Computed values

strontium monosulfide [P6₃/mmc] | r2SCAN | density ρ: 3.60 g/cm³ | E_coh: 4.72 eV per atom; vs expt.: SrS (Fm-3m): cohesive energy 4.65 eV per atom (from formation heats); SrS (NaCl type, Fm-3m): density 3.7 g/cm³